When Cu on Ga's site in β-Ga2O3 in C2/m (charge 0, spin 1, on the Ga site with 6 O at a mean 2.00 Å, about Cs symmetry, nucleus: Ga with 6 O at 1.94 to 2.08 Å, 3.04 Å from the atom with the most spin, mean of 2 alike) is calculated with PBEsol on HSE06 geometries (remark: the isotropic part lacks core polarization), the ⁶⁹Ga isotropic hyperfine coupling is -15.0 MHz and the axial hyperfine coupling constant b of ⁶⁹Ga (with A∥ = a + 2b) is 0.58 MHz.

When Cr replacing Ga in wurtzite GaN in P63mc, hexagonal (charge +1, spin 1, about C3v symmetry, nucleus: Ga with 4 N at 1.94 to 1.95 Å, 5.52 Å from the atom with the most spin, mean of 3 alike) is calculated with HSE06 (remark: the isotropic part lacks core polarization), the ⁶⁹Ga isotropic hyperfine coupling is 0.98 MHz and the axial hyperfine coupling constant b of ⁶⁹Ga (with A∥ = a + 2b) is 0.12 MHz.

When Al on Ga's site next to a vacancy of Zn in InGaZnO4 in P2/m (Ga and Zn ordered in rows, charge -1, spin 1/2, about C1 symmetry, nucleus: Ga with 5 O at 1.87 to 2.15 Å, 1.9 Å from the atom with the most spin) is calculated with PBEsol on HSE06 geometries (remark: this charge is never the stable one; the isotropic part lacks core polarization), the ⁶⁹Ga isotropic hyperfine coupling is -79.7 MHz and the axial hyperfine coupling constant b of ⁶⁹Ga (with A∥ = a + 2b) is -1.15 MHz.